Computed values

According to r²SCAN, a Si dangling bond (backed by two Si and one O) with added OH near the interface of HfO2/SiO2 on Si(001) (0.5 Å deep in Si, interface 4, bottom Si(001)/SiO2 interface) (remark: one site in one model; shallow levels aren't counted; a lower structure may be missing) has an equilibrium charge state for any Fermi level position in the Si gap of 0.00 e. At the HISS level, interstitial sodium close to the interface of SiO2 with the (001) face of silicon (model 2) (0.3 Å into the amorphous SiO2 from interface 1, bonded to 5 O at charge +1) (remark: one site in one model; shallow levels aren't counted) shows an equilibrium charge state for any Fermi level position in the Si gap of 1 e.